| Formula | Symmetry | System | Theory | Remark | Result |
|---|---|---|---|---|---|
| NbNi2 | Fd-3m | Ti substituting for Nb, 1 in 8 | DFT-HSE06 | doubtful | net μ_spin per cell 14.75 Bohr magnetons; largest local spin magnetic moment μ_spin 0.712 Bohr magnetons |
| rhombohedral Zn₇S₂Te₅ | R3m | - | HISS | - | bulk modulus 57 GPa |
| SrYCuSe3 | Cmcm | - | PET-OMAD-S (machine-learned potential) | - | G_VRH 17.07 GPa; Hill-averaged Young's modulus 45.88 GPa; Poisson's ratio (Voigt–Reuss–Hill average) 0.344 |
| tetragonal LaNiAs₂ | P4/nmm | (100) facet, 7.9 Å film | DFT-PBEsol | - | E_surf 1.0 J/m² |